Task: estimate the PET-OMat-S (machine-learned potential) result for InSnAu4 (space group Cmmm, orthorhombic).
Answer: cell volume per atom 20.4 Å^3/atom

Task: estimate the r2SCAN+D3(BJ) result for KGeO6I (space group P312, trigonal).
Answer: ΔHf -1.23 eV/atom